Task: estimate the LDA result for MoPt3 in No. 221 (on the lattice of CrPt3).
Answer: mean density of states in a window of roughly ±0.2 eV centred on EF 1.437 states/eV per atom, avg. Fermi velocity vF 3.160 10⁵ m/s and largest local spin magnetic moment μ_spin 0.000 μB

Task: estimate the r²SCAN result for YTi2InC in No. 123 (on the lattice of ScTi2InC).
Answer: mean density of states in a window of roughly ±0.2 eV centred on EF 0.618 states/eV per atom, direction-averaged ωp 3.372 eV, free-carrier plasma energy in the ab plane 3.336 eV, ωp ∥ c 3.444 eV, directionally averaged resistivity–mean free path product 15.09 10⁻¹⁶ Ω m² and basal-plane ρλ 14.82 10⁻¹⁶ Ω m²

Q: What does PBEsol give for ZrPd2Zn3 in P4mm?
A: The mean density of states in a window of roughly ±0.2 eV centred on EF is 0.609 states/eV per atom.

Q: What does PBEsol give for Ba2ZnCuP2 in No. 187?
A: The mean density of states in a window of roughly ±0.2 eV centred on EF is 0.547 states/eV per atom, the spin polarisation near the Fermi level is -0.33 %, the modulus of rigidity (Hill average) is 39.86 GPa, the E_Hill is 98.45 GPa, the second-order elastic constant C11 is 123.0 GPa and the second-order elastic constant C12 is 40.75 GPa.

Task: estimate the HSE06 result for Si2Te in Cmcm (at 2 GPa).
Answer: mean density of states in a window of roughly ±0.2 eV centred on EF 0.044 states/eV per atom

Task: estimate the LDA result for CaIn3 in No. 225 (remark: doubtful).
Answer: mean density of states in a window of roughly ±0.2 eV centred on EF 0.522 states/eV per atom and avg. Fermi velocity vF 9.304 10⁵ m/s

Q: What does HSE06 give for VMoSi4 in No. 12 (on the lattice of TaMoSi4)?
A: The mean density of states in a window of roughly ±0.2 eV centred on EF is 0.299 states/eV per atom.

Q: What does r2SCAN+SOC give for Mg2ScPb in P4/mmm (on the lattice of Mg2ScSn)?
A: The mean density of states in a window of roughly ±0.2 eV centred on EF is 0.366 states/eV per atom and the avg. Fermi velocity vF is 6.261 10⁵ m/s.

Task: estimate the r2SCAN+SOC result for MnFe3 in No. 221.
Answer: mean density of states in a window of roughly ±0.2 eV centred on EF 0.651 states/eV per atom, largest local spin magnetic moment μ_spin 3.592 μB and largest single-atom μ_orb (magnitude) 0.043 μB

Task: estimate the LAK result for MnInAl2 in No. 139.
Answer: mean density of states in a window of roughly ±0.2 eV centred on EF 0.433 states/eV per atom, avg. Fermi velocity vF 7.956 10⁵ m/s, spin polarisation near the Fermi level -16.18 % and largest local spin magnetic moment μ_spin 3.658 μB

Task: estimate the HSEsol result for Al4Sb3As in No. 166 (at 6 GPa).
Answer: mean density of states in a window of roughly ±0.2 eV centred on EF 0.322 states/eV per atom

Q: What does HSE06+D3(BJ) give for HfZrTiTeSe5 in No. 1 (on the lattice of HfZrTiTeS5)?
A: The mean density of states in a window of roughly ±0.2 eV centred on EF is 0.097 states/eV per atom.